When PdNi<sub>2</sub>Sn<sub>4</sub> (R-3m) (P = 16 GPa) is calculated with MACE-MPA-0 (machine-learned potential), the mean atomic volume is 17.5 Å³/atom.

We ran SOGGA on TiTaCN (P31m) (remark: doubtful: it includes the strain energy of another functional's geometry) and found that its formation energy is -0.77 eV atom⁻¹.